Simulation summary

Within PET-MAD-S 1.6 (machine-learned potential), orthorhombic YZn2AlGa (space group Pma2) (2/2 SL) is found to have a shear modulus (Hill average) of 41.70 GPa, a Young's modulus (Hill average) of 106.7 GPa, a Poisson's ratio (Hill average) of 0.279, a longitudinal speed of sound in a polycrystal of 4.833 km/s, a transverse speed of sound in a polycrystal of 2.676 km/s and an elastic Debye temperature of 338.4 K.

Within DFT-PBEsol, orthorhombic RbAlS2 (space group Ama2) is found to have a volume of 30.8 Å³/atom.

Within WC, hexagonal CuCNSe (space group P6_3mc) (remark: doubtful: it includes the strain energy of another functional's geometry) is found to have a formation energy of 0.32 eV/atom.

Within vdW-DF, tetragonal LaCoGa2Bi (space group P4/mmm) is found to have a calculated band gap of 0.00 eV.